| compound | symmetry | system | theory | remark | result |
|---|---|---|---|---|---|
| tetragonal SrTiO3 | - | substitutional Cu impurity at the Ti site, spin magnetic moments of 0 and 1 μB in charge states +1 and 0, respectively | HSE | a lower electronic state was found; depends on the cell's size; may include a distortion of the host itself; such values missed their lab check | lattice relaxation energy in charge state +1, starting from the relaxed structure of charge state 0 1.13 eV; electron–phonon coupling strength (Huang–Rhys factor) in charge state +1, from the geometry of charge state 0 33; effective vibrational energy ħΩ of the charge +1 state along the +1/0 configuration coordinate 27 meV; lattice relaxation energy in charge state 0, starting from the relaxed structure of charge state +1 1.39 eV; electron–phonon coupling strength (Huang–Rhys factor) in charge state 0, from the geometry of charge state +1 35; effective vibrational energy ħΩ of the charge 0 state along the +1/0 configuration coordinate 35 meV |
| [Rh(H2O)6]³⁺ + C3H4N2 ⇌ [Rh(C3H4N2)(H2O)5]³⁺ + H2O in water | - | ligand, in any protonation state: imidazole | PBE0-D3(BJ)/SMD//B3LYP-D4 with no outer waters | the same calculation in ωB97M-V/SMD missed its lab check; the method's mean absolute error on like measurements is 10.0 log units | decadic logarithm of the complexation constant at 25 °C 14.4 |
| the reaction SiCl3OC(CH3)(CHC(CH3)(O))* → SiCl2OC(CH3)(CHC(CH3)(O))* + Cl* on Ni/Si-terminated NiSi(010) (axes b < a < c) | - | - | harmonic transition-state theory on optB88-vdW//rev-vdW-DF2 | the same calculation in rev-vdW-DF2 missed its lab check on barriers; a lower, chelated state may have been missed | log₁₀ of the forward rate constant kf (s⁻¹) at 200 °C 5.6; log₁₀ of the forward rate constant kf (s⁻¹) at 300 °C 6.9; log₁₀ of the forward rate constant kf (s⁻¹) at 400 °C 7.8 |
| unsupported (100) nanosheet comprising 6 cationic layers of orthorhombic Pca21-Hf0.5Zr0.5O2 | - | P along c, Hf and Zr in alternate planes, 1×2 periodicity, bare slab, doping 2 Sm_Hf and 1 V_O per 51 Å², dopant sites in the second cation plane from the face with the lower vacuum level before doping | LDA on r2SCAN+rVV10 geometries | the same calculation in r2SCAN+rVV10 missed its lab check; the doped film is only metastable with the dopants in the middle; includes a rearrangement of a face with the dopants in the middle | Sm dopant segregation energy from the center of the film (negative favors segregation) -0.103 eV per Sm |
| an α-In2Se3-type monolayer of In2SeTe2 (Se-In-Te-In-Te from the bottom) | - | the polar form is the one with its fourfold metal below, in a form that is polar, but stacked as AbBaC, on the polar form's lattice | LDA | not checked against measurements; rough, as the gap is nearly or fully closed; the gap closes away from the polar form, so it's sensitive to the k-mesh | energy measured from that of the polar configuration 7.99 meV per 5-atom cell |
| NiSi2 | Fm-3m | Bi on Si's site | optB86b-vdW on r2SCAN geometries | not checked against measurements | defect formation energy of dissolved Bi, chemical potentials fixed by bulk Bi and bulk Si 2.70 eV |
| m-HfO2(-111) fluorinated to 18.3 F atoms/nm² | - | one impact of a neutral 25 eV Kr atom, at normal incidence onto a 0 K slab, aimed 0.1 Å from the highest Hf, flight line 0.54 Å from F (1.8 Å above the top) and 0.10 Å from Hf (at the top), depth below the top host atom, heights above it negative | r2SCAN molecular dynamics | one trajectory, not a mean | projectile depth at 91.4 fs -1.80 angstrom; projectile depth at 125.5 fs -2.32 angstrom; projectile depth at 156.8 fs -2.93 angstrom; projectile depth at 210.2 fs -4.07 angstrom; projectile depth at 237.2 fs -4.64 angstrom |
| thermal ALD of Rh on Rh(100) from [RhCl(PF3)2]2, then HCOOH | - | doses: 10 Pa for 2 s then 100 Pa for 10 s, with 5 s purges | a mean-field microkinetic model on rev-vdW-DF2 (worse than guessing on published processes) | this model missed its lab check; self-limited growth | net Rh GPC at 100 °C 0.26 atoms/nm²; net Rh GPC at 200 °C 7.0 atoms/nm² |